Simulation summary

Formula	Symmetry	Case	Functional	Remark	Result	measured
ilmenite nickel titanium oxide	-	(11-20)-oriented surface, t$_{film}$ = 5.0 Å	r²SCAN+rVV10	not the ground state	maximum site-projected spin moment 1.659 μ_B	-
V5As3	C2/c	Si substituting for As (next to 2 As and 8 V), 1 in 12	r2SCAN	-	substitution energy -1.09 eV	-
iridium monosilicide	P2$_{1}$/c, #14	-	optPBE-vdW	-	ΔE$_{f}$ -0.55 eV per atom	IrSi (Pnma): formation enthalpy -133.89 kJ/mol
W$_{4}$MoGe$_{5}$Si$_{5}$	P1, #1	bismuth on the germanium site (next to 2 Ge, 3 Si and 5 W), substitution level 1/10	vdW-DF3-opt1	-	average DOS within approximately ±0.4 eV of the Fermi level 0.213 states/eV per atom	-
La$_{2}$Sc$_{2}$Ge$_{2}$N	I4/mmm, #139	neutral lanthanum-on-scandium antisite, supercell size: 35 atoms	r2SCAN	-	average DOS within approximately ±0.4 eV of the Fermi level 0.594 states/eV per atom	-
AuSn5P4	I4/mmm	(001) surface, 13.8 Å film	rev-vdW-DF2	-	work function 4.31 eV	-
MgCoAs	Pnma, #62	-	PBEsol	-	compression modulus 122 GPa	-
D022 titanium trialuminide	I4/mmm, #139	lithium on the aluminum site (site 1 of 2), substitution level 1/27	PET-OMat-S (machine-learned potential)	-	substitution energy 0.85 eV	-
CoPd	P-6m2, #187	(11-20)-oriented surface, t$_{film}$ = 5.3 Å	HSE12s	-	net spin moment 1.33 μ_B/atom	-
FrLuS$_{2}$	R-3m, #166	(11-20)-oriented surface, t$_{film}$ = 9.9 Å	r2SCAN	-	ionization potential 4.03 eV	-
O1-NiO2	P-3m1	-	HSE12s	-	computed widest band gap in the vicinity of the Fermi level 2.837 eV; computed gap between the highest occupied and lowest unoccupied levels 2.837 eV	-
KFeMo$_{2}$O$_{8}$	P-3m1, #164	neutral potassium self-interstitial, supercell size: 36 atoms	PBEsol	-	computed widest band gap in the vicinity of the Fermi level 0.935 eV; computed gap between the highest occupied and lowest unoccupied levels 0.000 eV	-
Sn$_{2}$Si$_{3}$C$_{2}$Ge$_{3}$	C2, #5	neutral vacancy on the silicon sublattice (site 1 of 2), 30-atom cell, chemical potentials of the pure elements	HSE06	doubtful: it includes the strain energy of another functional's geometry	formation energy E$_{f}$ 2.06 eV	-
HgZn$_{2}$SSe$_{2}$	Imm2, #44	phosphorus on the selenium site (next to 2 Hg and 2 Zn), substitution level 1/10	r²SCAN+D3(BJ)-ATM+SOC	doubtful: it includes the strain energy of another functional's geometry	substitution energy 1.61 eV	-
Zr$_{2}$TiS$_{4}$Se$_{2}$	Cm, #8	2D form, 1L	optB88-vdW	-	EA 5.60 eV	-
MnSn$_{2}$O$_{2}$Cl$_{2}$	C2/m, #12	-	LDA	not the ground state	net spin moment 0.71 μ_B/atom	-